Compound  Space group  Theory  Result
Ba7Nb3O15  P1, triclinic  DFT (r2SCAN)  hydrostatic pressure coefficient of the energy gap 3.4 meV/GPa; calculated dE_g/d ln V -0.26 eV; calculated aV (lowest direct gap) 0.14 eV; bulk modulus of elasticity 76.9 GPa
SrCa2ZnF8  P2/m  DFT (r2SCAN)  hydrostatic pressure coefficient of the energy gap 45.3 meV/GPa; calculated dE_g/d ln V -3.81 eV; calculated aV (lowest direct gap) -3.33 eV; bulk modulus of elasticity 84.0 GPa
Sr8P5F  I-4  r²SCAN+rVV10  hydrostatic pressure coefficient of the energy gap 13.4 meV/GPa; calculated dE_g/d ln V -0.55 eV; calculated aV (lowest direct gap) -0.55 eV; bulk modulus of elasticity 40.7 GPa
MnGeBr4  C2/m, monoclinic  r²SCAN+U+rVV10  hydrostatic pressure coefficient of the energy gap -53.8 meV/GPa; calculated dE_g/d ln V 1.03 eV; calculated aV (lowest direct gap) 0.93 eV; log-log slope of magnetic moment versus volume 0.01; bulk modulus of elasticity 19.1 GPa
ordered ZnSn0.5Si0.5As2  I-4, tetragonal  DFT (r2SCAN)  hydrostatic pressure coefficient of the energy gap 88.2 meV/GPa; calculated dE_g/d ln V -6.08 eV; calculated aV (lowest direct gap) -6.08 eV; bulk modulus of elasticity 68.9 GPa
Rb3Cr(OH)6  R-3c, rhombohedral  r²SCAN+U  hydrostatic pressure coefficient of the energy gap 120 meV/GPa; calculated dE_g/d ln V -3.30 eV; calculated aV (lowest direct gap) -3.42 eV; log-log slope of magnetic moment versus volume 0.04; bulk modulus of elasticity 27.4 GPa
Cu3(SeO3)2Cl2  C2/m  r²SCAN+rVV10  hydrostatic pressure coefficient of the energy gap -99.8 meV/GPa; calculated dE_g/d ln V 2.43 eV; calculated aV (lowest direct gap) 2.74 eV; log-log slope of magnetic moment versus volume 0.00; bulk modulus of elasticity 24.3 GPa
Hf3Ni4As4  I-42m, tetragonal  DFT (r2SCAN)  hydrostatic pressure coefficient of the energy gap -4.1 meV/GPa; calculated dE_g/d ln V 0.55 eV; calculated aV (lowest direct gap) 0.66 eV; bulk modulus of elasticity 135 GPa